Calculated properties

Compound	System	Functional	Remark	Defect level (+1/-1) above EV of silicon [eV]
interstitial H near the interface of SiO2 on Si(001) under 1.5% biaxial tension	distance to interface 1 = 0.4 Å, in a-SiO₂, CN(Si) = 1 at q = +1, CN(H) = 1 at q = -1	HISS	one site in one model; one charge is only metastable; includes a wider rearrangement of the stack; the defect moves or rebonds away from this site; not converged with the cell's size; its depth differs with its charge; the same calculation in HSE06 missed its lab check	1.29